Computed values

DD-PBE0 on HSE06 geometries predicts that Fe on Mg's site in MgO (Fm-3m) (charge +2, spin 2, about D4h symmetry) has a total spin population on the Fe atoms of 3.76 electrons, a total spin population on the Mg atoms of 0.02 electrons and a total spin population on the O atoms of 0.21 electrons.